First-principles data

Crystal & Case & Theory & Remark & ΔE_seg (bulk Si substitutional reference, negative = exothermic segregation) [eV] \\
\hline
As substituting for Si at the Σ3 (111)[1-10] symmetric tilt grain boundary in diamond-cubic Si & substituting on the most compressed Si site, charge +1, one solute atom per 1.16 nm² & r2SCAN & not checked against measurements; no finite-size charge correction & 0.01 \\